Calculated properties

B2 ZrRu, structure optimized with r2SCAN by r²SCAN + spin-orbit coupling + Boltzmann transport with a constant mean free path (remark: the same calculation in r2SCAN missed its lab check) => apparent carrier concentration from the magnitude of the mean Hall coefficient at 295 K 2.34 ×10²² cm⁻³, μH/λ at 295 K (mean free path λ in nm) 1.52 cm2/V·s
CaCd2 (P63/mmc), r2SCAN structure by r²SCAN + Boltzmann transport with a constant mean free path (remark: this method missed its lab check) => apparent carrier concentration from the magnitude of the mean Hall coefficient at 295 K 0.749 ×10²² cm⁻³, μH/λ at 295 K (mean free path λ in nm) 4.51 cm2/V·s
HfPdGa (P6̄2c), structure optimized with r2SCAN by PBEsol + Boltzmann transport with a constant mean free path (remark: the same calculation in r2SCAN missed its lab check; so anisotropic that a polycrystal's value can lie far from the mean) => apparent carrier concentration from the magnitude of the mean Hall coefficient at 295 K 0.672 ×10²² cm⁻³, μH/λ at 295 K (mean free path λ in nm) 2.37 cm2/V·s
Mg₃Hg (P6₃/mmc), structure optimized with r2SCAN by r²SCAN + spin-orbit coupling + Boltzmann transport with a constant mean free path (remark: the same calculation in r2SCAN missed its lab check) => apparent carrier concentration from the magnitude of the mean Hall coefficient at 295 K 0.950 ×10²² cm⁻³, μH/λ at 295 K (mean free path λ in nm) 3.10 cm2/V·s
LiZnGe (P6̄m2), structure optimized with r2SCAN by r²SCAN + Boltzmann transport with a constant mean free path (remark: this method missed its lab check; so anisotropic that a polycrystal's value can lie far from the mean) => apparent carrier concentration from the magnitude of the mean Hall coefficient at 295 K 0.718 ×10²² cm⁻³, μH/λ at 295 K (mean free path λ in nm) 3.43 cm2/V·s
MoSi2-type Au₂Al, structure optimized with r2SCAN by PBEsol + Boltzmann transport with a constant mean free path (remark: the same calculation in r2SCAN missed its lab check; the lattice has imaginary phonons at 295 K in one or more functionals) => apparent carrier concentration from the magnitude of the mean Hall coefficient at 295 K 3.62 ×10²² cm⁻³, μH/λ at 295 K (mean free path λ in nm) 1.56 cm2/V·s
BaPdAs₂ (Cmcm), crystal structure from r2SCAN, cell edges c, a, b in order of increasing length by LAK + Boltzmann transport with a constant mean free path (remark: the same calculation in r2SCAN missed its lab check; may not be converged; so anisotropic that a polycrystal's value can lie far from the mean) => apparent carrier concentration from the magnitude of the mean Hall coefficient at 295 K 2.02 ×10²² cm⁻³, μH/λ at 295 K (mean free path λ in nm) 1.30 cm2/V·s
NbPSe (Immm), r2SCAN structure, axes a < b < c by PBEsol + Boltzmann transport with a constant mean free path (remark: the same calculation in r2SCAN missed its lab check; so anisotropic that a polycrystal's value can lie far from the mean) => apparent carrier concentration from the magnitude of the mean Hall coefficient at 295 K 2.25 ×10²² cm⁻³, μH/λ at 295 K (mean free path λ in nm) 1.29 cm2/V·s
Ta4N5 (I4/m), r2SCAN structure by LAK + Boltzmann transport with a constant mean free path (remark: the same calculation in r2SCAN missed its lab check; so anisotropic that a polycrystal's value can lie far from the mean) => apparent carrier concentration from the magnitude of the mean Hall coefficient at 295 K 0.953 ×10²² cm⁻³
Pd₅SnSi (P4/mmm), structure optimized with r2SCAN by HSE06 + Boltzmann transport with a constant mean free path (remark: the same calculation in r2SCAN missed its lab check) => apparent carrier concentration from the magnitude of the mean Hall coefficient at 295 K 1.53 ×10²² cm⁻³, μH/λ at 295 K (mean free path λ in nm) 1.43 cm2/V·s
NiAs-type CuSn, structure optimized with r2SCAN by LAK + Boltzmann transport with a constant mean free path (remark: the same calculation in r2SCAN missed its lab check) => apparent carrier concentration from the magnitude of the mean Hall coefficient at 295 K 15.1 ×10²² cm⁻³, μH/λ at 295 K (mean free path λ in nm) 0.431 cm2/V·s
yttrium hexaboride (Pm3̄m), structure optimized with r2SCAN by r²SCAN + Boltzmann transport with a constant mean free path (remark: this method missed its lab check) => apparent carrier concentration from the magnitude of the mean Hall coefficient at 295 K 2.73 ×10²² cm⁻³, μH/λ at 295 K (mean free path λ in nm) 1.48 cm2/V·s
La₄C₂Br₅ (Immm), r2SCAN-optimized geometry with lattice parameters a < b < c by LAK + Boltzmann transport with a constant mean free path (remark: the same calculation in r2SCAN missed its lab check; without dispersion, so weakly bound layers or chains may lie too far apart; may not be converged; so anisotropic that a polycrystal's value can lie far from the mean; numerically unsure, as it hardly conducts in one direction) => apparent carrier concentration from the magnitude of the mean Hall coefficient at 295 K 0.428 ×10²² cm⁻³
TiCu₂P (I4₁/amd), structure optimized with r2SCAN by HSE06 + Boltzmann transport with a constant mean free path (remark: the same calculation in r2SCAN missed its lab check; the mean Hall coefficient's sign depends on the scattering that is assumed) => apparent carrier concentration from the magnitude of the mean Hall coefficient at 295 K 5.01 ×10²² cm⁻³, μH/λ at 295 K (mean free path λ in nm) 0.705 cm2/V·s
LaOs2Si2 (I4/mmm), r2SCAN structure by PBEsol + Boltzmann transport with a constant mean free path (remark: the same calculation in r2SCAN missed its lab check; so anisotropic that a polycrystal's value can lie far from the mean) => apparent carrier concentration from the magnitude of the mean Hall coefficient at 295 K 1.94 ×10²² cm⁻³, μH/λ at 295 K (mean free path λ in nm) 2.11 cm2/V·s
HfNi₄P₂ (P4₂/mnm), structure optimized with r2SCAN by PBEsol + Boltzmann transport with a constant mean free path (remark: the same calculation in r2SCAN missed its lab check) => apparent carrier concentration from the magnitude of the mean Hall coefficient at 295 K 10.3 ×10²² cm⁻³, μH/λ at 295 K (mean free path λ in nm) 0.507 cm2/V·s